With RPBE//rev-vdW-DF2, we obtain for the reaction MoH2Cp2* → MoHCp2* + H* on Mo(110) precovered with 6.8 O per nm² (simulation cell of 1.75 nm² in the surface plane) (remark: an adsorbate's ring lies on the surface, and has nearly left its metal) an energy barrier for the surface reaction from the adsorbed initial state of 0.17 eV.
With HSE06 on r²SCAN geometries, we obtain for an O atom (bonded to 1 In and 2 Ga; 3.83 Å from the defect) at an O vacancy holding two H (charge 0; as two H on metals; the missing O was bonded to 3 Ga; nearest metals Ga at 2.0 Å, Ga at 2.1 Å, Ga at 2.5 Å, Ga at 3.4 Å and In at 3.5 Å) in a-InGaO (In:Ga = 1:5) (remark: such values missed their lab check; a learned potential made the glass) a ¹⁷O quadrupole coupling C_Q (eQV_zz/h) of 5.07 MHz.
Calculations on the dissociation of adsorbed SiH3Cl into adsorbed SiH2Cl and H on the Br-covered, Si-terminated Mo3Si(110) surface (7.4 Br nm⁻²) (simulation cell of 1.35 nm² in the surface plane) with RPBE//rev-vdW-DF2 (remark: the layer rearranges into a higher form than its reference, and a lower one may exist; it binds differently on the clean surface) yield a ΔE_a,app (covered − clean), with gas-phase reference states of 2.69 eV.
With r²SCAN+rVV10//rev-vdW-DF2, we obtain for the reaction RuCp2* → Ru(cyclo[CCHCHCHCH])(Cp)* + H* on Ru(10-15) precovered with 1.8 (Cp) per nm² (1.69 nm² cell) (remark: the same calculation in rev-vdW-DF2 missed its lab check on clean surfaces' barriers; it binds differently on the clean surface) a ΔE_a,app (covered − clean), with gas-phase reference states of 1.15 eV.
With r²SCAN+rVV10, we obtain for the reaction P(SiH3)3(g) → P(SiH3)2* + SiH3* (dissociative adsorption) at the two atoms of one dimer (bare Si and bare Si) on otherwise Cl-covered Si(001)-2×1 (2.36 nm² cell) (remark: this method missed its lab check on barriers) a transition-state energy above the adsorbed reactants of 0.29 eV, an E(TS) − E(separated reactants) of -1.07 eV, a reverse barrier height of 1.18 eV and an overall reaction barrier, taken as the largest uphill energy difference from any earlier to any later state of 0.29 eV.
With HSE06-D3//r²SCAN+rVV10, we obtain for NH2(ads) on bare monoclinic-phase ZrO2(001) (0.93 intact molecules per nm²) (remark: not checked against measurements; the surface is metastable, as it has a lower form) an adsorption energy E_ads (negative = exothermic) of -1.51 eV.
Calculations on the gas-phase dissociation AsCl2(OiPr) → AsCl2 + OiPr with B2GP-PLYP-D3(BJ)//ωB97X-D3(BJ) (remark: not checked against measurements) yield a bond dissociation energy (BDE) at 0 K of 3.33 eV.
Calculations on Hf on Ti's site in anatase TiO2 (I41/amd) with HSE06 hybrid DFT (remark: a further charge may be stable) yield an only stable charge state of 0.00 e.